Computed values

Calculations on rhombohedral Sr$_{2}$RhPt$_{3}$ (space group R$\bar{3}$m) with r²SCAN yield a N(E$_{F}$) including spin-orbit coupling of 0.35 per eV per atom.
Calculations on monoclinic Sc$_{5}$TeSe$_{5}$ (space group C2/m) with r²SCAN yield a N(E$_{F}$) including spin-orbit coupling of 0.46 per eV per atom.
With r²SCAN, we obtain for rhombohedral Mg$_{6}$InSn$_{12}$ (space group R$\bar{3}$) a N(E$_{F}$) including spin-orbit coupling of 0.46 per eV per atom.
With r2SCAN+rVV10, we obtain for trigonal NaCrPo$_{2}$ (space group P$\bar{3}$m1) a N(E$_{F}$) including spin-orbit coupling of 0.35 per eV per atom.
Calculations on cubic NaEuTlSn (space group F$\bar{4}$3m) with r²SCAN yield a N(E$_{F}$) including spin-orbit coupling of 0.20 per eV per atom.
With r2SCAN+rVV10, we obtain for La8IrPt3Te4 (space group R-3m) a N(E$_{F}$) including spin-orbit coupling of 0.58 per eV per atom.
With r²SCAN, we obtain for tetragonal La$_{2}$Pt$_{4}$Sn$_{3}$Bi (space group P$\bar{4}$m2) a N(E$_{F}$) including spin-orbit coupling of 0.58 per eV per atom.
Calculations on orthorhombic Sc$_{2}$Sn$_{5}$ (space group Pmmn) with r²SCAN yield a N(E$_{F}$) including spin-orbit coupling of 0.39 per eV per atom.
Calculations on tetragonal Ca$_{2}$Ag$_{3}$InSn$_{4}$ (space group P$\bar{4}$m2) with r²SCAN yield a N(E$_{F}$) including spin-orbit coupling of 0.21 per eV per atom.
With r²SCAN, we obtain for triclinic Ta$_{3}$WMo$_{8}$ (space group P1) a N(E$_{F}$) including spin-orbit coupling of 0.42 per eV per atom.
With r²SCAN, we obtain for tetragonal Pt$_{2}$AgIn$_{2}$ (space group P4/mbm) a N(E$_{F}$) including spin-orbit coupling of 0.31 per eV per atom.
Calculations on CaIrZnSi2 (space group I-4m2) with r²SCAN yield a N(E$_{F}$) including spin-orbit coupling of 0.46 per eV per atom and a cohesive energy including spin-orbit coupling of 4.45 eV per atom.
Calculations on tetragonal ScRuSn (space group I4/mmm) with r²SCAN yield a N(E$_{F}$) including spin-orbit coupling of 0.27 per eV per atom.
Calculations on cubic PtIr$_{5}$S$_{8}$ (space group F$\bar{4}$3m) with r²SCAN yield a N(E$_{F}$) including spin-orbit coupling of 0.53 per eV per atom and a cohesive energy including spin-orbit coupling of 4.70 eV per atom.
Calculations on orthorhombic V$_{12}$Au$_{3}$Ge (space group Pmmm) with r²SCAN yield a N(E$_{F}$) including spin-orbit coupling of 0.90 per eV per atom.
Calculations on orthorhombic HfFeAl$_{3}$ (space group Pnma) with r²SCAN yield a N(E$_{F}$) including spin-orbit coupling of 0.42 per eV per atom and a cohesive energy including spin-orbit coupling of 4.55 eV per atom.